DFT results

| crystal | space group | method | net spin moment [μB/atom] |
|---|---|---|---|
| Fe2BiGdO6 | Pmc2_1, #26 | PBE+U | 0.00 |